- Sc8BiSbTe6 (Fmm2): AM05 (remark: doubtful: it includes the strain energy of another functional's geometry) enthalpy of mixing ΔH_mix from the Pmm2 end members Sc4SbTe3 and Sc4BiTe3 -0.454 meV atom⁻¹